Simulation summary

Formula, Space group, Case, Method, Result
ZnSc4As4S, R3m, -, DFT-HSE06, computed band gap 2.07 eV
Y2CF2, P-3m1, -, SevenNet-0 (machine-learned potential), bulk modulus 123 GPa
RbCdCl2Br, P4/mmm, in the CsCdCl2Br lattice, BLYP, elastic constant C33 37.95 GPa; elastic constant C44 6.61 GPa; Poisson's ratio (Hill average) 0.306; longitudinal speed of sound in a polycrystal 3.098 km/s; transverse speed of sound in a polycrystal 1.639 km/s; elastic Debye temperature 168.1 K
WSn2S6, C2/m, -, MS-B86bl, density of states within about 0.2 eV of the Fermi level 0.523 states/eV per atom